Computed values

r2SCAN+rVV10 run on YbOCl in R-3m, neutral chlorine vacancy, in the chlorine-rich limit finished: E_f (unrelaxed) = 2.62 eV, total magnetic moment change ΔM = -1 μ_B
DFT-r2SCAN run on ThCr2Si2-type SrPd2Sb2, neutral strontium vacancy, in the strontium-rich limit finished: E_f (unrelaxed) = 3.75 eV, total magnetic moment change ΔM = 0.0 μ_B
DFT-r2SCAN run on Bi12SnO20 in I23, neutral O vacancy, site 8c at 0.39 0.39 0.39, O-rich finished: E_f (unrelaxed) = 3.39 eV, total magnetic moment change ΔM = 0.0 μ_B
DFT-r2SCAN run on ScCr6Ge6 in Amm2, neutral scandium vacancy, in the scandium-rich limit finished: E_f (unrelaxed) = 3.16 eV, total magnetic moment change ΔM = 0.4 μ_B
DFT-r2SCAN run on Al4TiO8 in C2/m, neutral titanium vacancy, in the titanium-rich limit finished: E_f (unrelaxed) = 17.52 eV, total magnetic moment change ΔM = 2 μ_B
DFT-r2SCAN run on NiCu7 in Fm-3m, neutral copper vacancy, 4b position, fractional coordinates (0.5, 0.5, 0.5), copper-rich conditions finished: E_f (unrelaxed) = 1.19 eV, total magnetic moment change ΔM = 0.0 μ_B
DFT-r2SCAN run on LiBC4N4 in P-43m, neutral B vacancy, B-rich finished: E_f (unrelaxed) = 11.18 eV, total magnetic moment change ΔM = 1 μ_B
r2SCAN+rVV10 run on Nb5S8 in P312, neutral niobium vacancy, 1a position, fractional coordinates 0, 0, 0, niobium-rich environment finished: E_f (unrelaxed) = 2.18 eV, total magnetic moment change ΔM = 1.1 μ_B
r2SCAN+rVV10 run on Zn2Sn2As3P in C2, neutral As vacancy, site 4c at 0.25 0.74 0.78, As-rich finished: E_f (unrelaxed) = 2.77 eV
DFT-r2SCAN run on Zr3Ge in P4_2/n, neutral germanium vacancy, in the germanium-rich limit finished: E_f (unrelaxed) = 4.20 eV
DFT-r2SCAN run on Mo2Ga2C in P6_3/mmc, neutral gallium vacancy, in the gallium-rich limit finished: E_f (unrelaxed) = 2.52 eV, total magnetic moment change ΔM = 0.0 μ_B
DFT-r2SCAN run on Sc2InS in R-3m, neutral indium vacancy, in the indium-rich limit finished: E_f (unrelaxed) = 2.36 eV
DFT-r2SCAN run on Mg2Ir3Sb in P-3m1, neutral Sb vacancy, Sb-rich (remark: ends as Ir on Sb's site beside a vacancy of Ir) finished: E_f (unrelaxed) = 2.50 eV, total magnetic moment change ΔM = 0.0 μ_B
DFT-r2SCAN run on ScGe2 in Cmcm, neutral scandium vacancy, in the scandium-rich limit finished: E_f (unrelaxed) = 4.10 eV, total magnetic moment change ΔM = 0.0 μ_B
DFT-r2SCAN run on La3CuSnS7 in P6_3, neutral lanthanum vacancy, in the lanthanum-rich limit finished: E_f (unrelaxed) = 10.05 eV
DFT-r2SCAN run on YTa3N6 in P2_1/m, neutral yttrium vacancy, in the yttrium-rich limit finished: E_f (unrelaxed) = 10.34 eV, total magnetic moment change ΔM = 1 μ_B
DFT-r2SCAN run on TbS2 in P2_1/c, neutral terbium vacancy, in the terbium-rich limit finished: E_f (unrelaxed) = 7.79 eV
r2SCAN+rVV10 run on AgIn3P2Se2 in P-4m2, neutral selenium vacancy, in the selenium-rich limit finished: E_f (unrelaxed) = 3.30 eV, total magnetic moment change ΔM = 0.0 μ_B
DFT-r2SCAN run on SrPdGa3 in Cmcm, neutral gallium vacancy, 4c position, (x, y, z) = (0, 0.66, 0.25), gallium-rich environment finished: E_f (unrelaxed) = 1.72 eV, total magnetic moment change ΔM = 0.0 μ_B
DFT-r2SCAN run on Zr3Al4C6 in R-3m, neutral carbon vacancy, 6c position, (x, y, z) = (0, 0, 0.19), carbon-rich environment finished: E_f (unrelaxed) = 0.84 eV, total magnetic moment change ΔM = 0.0 μ_B
DFT-r2SCAN run on FeCo10B3 in Fm-3m, neutral cobalt vacancy, 32f site at (0.38, 0.38, 0.38), Co-rich conditions finished: E_f (unrelaxed) = 1.78 eV, total magnetic moment change ΔM = -1.5 μ_B
DFT-r2SCAN run on C15 TaV2, neutral vanadium vacancy, in the vanadium-rich limit finished: E_f (unrelaxed) = 3.11 eV, total magnetic moment change ΔM = 0.0 μ_B
DFT-r2SCAN run on Ba2Ta15O32 in R-3, neutral Ba vacancy, Ba-rich finished: E_f (unrelaxed) = 4.75 eV, total magnetic moment change ΔM = 0.0 μ_B
DFT-r2SCAN run on MgRu2O6 in P4_2/mnm, neutral magnesium vacancy, in the magnesium-rich limit finished: E_f (unrelaxed) = 8.24 eV, total magnetic moment change ΔM = 0.0 μ_B
DFT-r2SCAN run on GdLuO3 in Pnma, neutral Gd vacancy, Gd-rich (remark: Another defect let the crystal relax to a form that is 4 meV per atom lower, so the crystal is unstable at 0 K, and these numbers are for the undistorted form) finished: E_f (unrelaxed) = 14.46 eV, total magnetic moment change ΔM = 6 μ_B
DFT-r2SCAN run on rhombohedral BaTiO3, neutral oxygen vacancy, in the oxygen-rich limit (remark: may be in an excited spin state) finished: E_f (unrelaxed) = 6.42 eV
DFT-r2SCAN run on Cu2HgSnS4 in I-42m, neutral copper vacancy, in the copper-rich limit finished: E_f (unrelaxed) = 0.91 eV, total magnetic moment change ΔM = 0.0 μ_B
DFT-r2SCAN run on BaTm6Ge7O24 in P21/m, neutral O vacancy, site 4f at 0.05 0.06 0.8, O-rich finished: E_f (unrelaxed) = 4.68 eV, change in the non-4f part of the net moment = 0.0 μ_B
DFT-r2SCAN run on Sc2VO4(AsO4) in I-4m2, neutral arsenic vacancy, in the arsenic-rich limit finished: E_f (unrelaxed) = 12.80 eV, total magnetic moment change ΔM = 1 μ_B
DFT-r2SCAN run on La6BO6N3 in Cmcm, neutral nitrogen vacancy, 4c position, (x, y, z) = (0, 0.7, 0.25), nitrogen-rich environment finished: E_f (unrelaxed) = 3.53 eV
DFT-r2SCAN run on Mo2BC in Cmcm, neutral carbon vacancy, in the carbon-rich limit finished: E_f (unrelaxed) = 0.15 eV, total magnetic moment change ΔM = 0.0 μ_B
DFT-r2SCAN run on tetragonal LaNbO4, neutral oxygen vacancy, in the oxygen-rich limit finished: E_f (unrelaxed) = 6.38 eV, total magnetic moment change ΔM = 0.0 μ_B